Simulation summary

Within DFT-PBEsol, the (101̄0) face of C₂TaZr (space group R3̄m) (slab thickness = 4.6 Å) is found to have a mean distance to the nearest neighbour of 2.089 Å, a distance between the film's outermost nuclei of 3.550 Å and a shortest distance between two atoms of 1.997 Å.

Within DFT-PBEsol, the (112̄0) face of Mg₂S₃Se₂Zn₃ (space group R3m) (slab thickness = 3.9 Å) is found to have a mean distance to the nearest neighbour of 2.318 Å, a distance between the film's outermost nuclei of 2.777 Å and a shortest distance between two atoms of 2.236 Å.